First-principles data

SiH3N(CH3)2* decomposition to SiH2N(CH3)2* + H* on the Si termination of C49-TiSi2(021) in the a < c < b cell setting; harmonic transition-state theory on r2SCAN+rVV10//rev-vdW-DF2 (remark: the same calculation in rev-vdW-DF2 missed its lab check on barriers; the surface itself rearranges); log10 of the rate constant of the forward reaction in s⁻¹ at 200 °C 12.7; log10 of the rate constant of the forward reaction in s⁻¹ at 300 °C 12.8; log10 of the rate constant of the forward reaction in s⁻¹ at 400 °C 12.9; log10 of the reverse rate constant in s⁻¹ at 300 °C, per site at unit coverages 8.6; log10 of the reaction probability per incident gas molecule at 300 °C 0.0
elementary step CH2N* + * → HCN* + H* on Mo(110); harmonic transition-state theory on RPBE//rev-vdW-DF2; log10 of the rate constant of the forward reaction in s⁻¹ at 200 °C 9.3; log10 of the rate constant of the forward reaction in s⁻¹ at 300 °C 9.9; log10 of the rate constant of the forward reaction in s⁻¹ at 400 °C 10.4; log10 of the reverse rate constant in s⁻¹ at 300 °C, per site at unit coverages 3.7
the reaction Mo((CH3)3CN)2(N(CH3)2)2* → Mo((CH3)3CN)2(N(CH3)2)* + N(CH3)2* on Si-terminated Mo3Si(110); harmonic transition-state theory on rev-vdW-DF2 (remark: this method missed its lab check on barriers; the barrier may be far too high, as the path may not begin at the reactant's lowest pose); log10 of the rate constant of the forward reaction in s⁻¹ at 200 °C 5.7; log10 of the rate constant of the forward reaction in s⁻¹ at 300 °C 7.1; log10 of the rate constant of the forward reaction in s⁻¹ at 400 °C 8.0; log10 of the reverse rate constant in s⁻¹ at 300 °C, per site at unit coverages -1.1; log10 of the reaction probability per incident gas molecule at 300 °C 0.0
reaction Ru(cymene)(chd)* → Ru(cyclo[C(C(CH3)2)CHCHC(CH3)CHCH])(chd)* + H* on Ru(0001) precovered with 3.8 NH per nm², 1.59 nm² cell, chd: 1,3-cyclohexadiene, cymene: p-cymene; harmonic transition-state theory on r2SCAN+rVV10//rev-vdW-DF2 (remark: the same calculation in rev-vdW-DF2 missed its lab check on clean surfaces' barriers; the barrier may be too high, as the path starts above the reactants' lowest state; may be too fast, as any rise to the separated fragments isn't counted); log10 of the rate constant of the forward reaction in s⁻¹ at 200 °C 11.2; log10 of the rate constant of the forward reaction in s⁻¹ at 300 °C 11.6; log10 of the rate constant of the forward reaction in s⁻¹ at 400 °C 11.8
IrF6* + B* → IrF5* + BF* on Ir(111); harmonic transition-state theory on optB88-vdW//rev-vdW-DF2 (remark: the same calculation in rev-vdW-DF2 missed its lab check on barriers; the saddle is only one stage's, and another may be higher; DFT didn't follow the whole path); log10 of the forward rate constant in site⁻¹ s⁻¹ at 200 °C and unit coverages 8.2; log10 of the forward rate constant in site⁻¹ s⁻¹ at 300 °C and unit coverages 8.9; log10 of the forward rate constant in site⁻¹ s⁻¹ at 400 °C and unit coverages 9.4; log10 of the reverse rate constant in s⁻¹ at 300 °C, per site at unit coverages -16.1
the reaction TiH* → Ti* + H* on N/Ti-terminated TiN(100); harmonic transition-state theory on RPBE//rev-vdW-DF2; log10 of the rate constant of the forward reaction in s⁻¹ at 200 °C 0.8; log10 of the rate constant of the forward reaction in s⁻¹ at 300 °C 2.9; log10 of the rate constant of the forward reaction in s⁻¹ at 400 °C 4.3; log10 of the reverse rate constant in s⁻¹ at 300 °C, per site at unit coverages 11.2
elementary step BF2* + * → BF* + F* on Rh(211); harmonic transition-state theory on r2SCAN+rVV10//rev-vdW-DF2 (remark: the same calculation in rev-vdW-DF2 missed its lab check on barriers; the slab's lower magnetic state isn't used); log10 of the rate constant of the forward reaction in s⁻¹ at 200 °C 4.2; log10 of the rate constant of the forward reaction in s⁻¹ at 300 °C 5.7; log10 of the rate constant of the forward reaction in s⁻¹ at 400 °C 6.7; log10 of the reverse rate constant in s⁻¹ at 300 °C, per site at unit coverages 4.1
the reaction SiH3SiH2SiH2* → SiH3SiH2* + SiH2* on Si-terminated tetragonal MoSi2(112); harmonic transition-state theory on r2SCAN+rVV10//rev-vdW-DF2 (remark: the same calculation in rev-vdW-DF2 missed its lab check on barriers); log10 of the rate constant of the forward reaction in s⁻¹ at 200 °C 6.1; log10 of the rate constant of the forward reaction in s⁻¹ at 300 °C 7.2; log10 of the rate constant of the forward reaction in s⁻¹ at 400 °C 8.0; log10 of the reverse rate constant in s⁻¹ at 300 °C, per site at unit coverages 1.9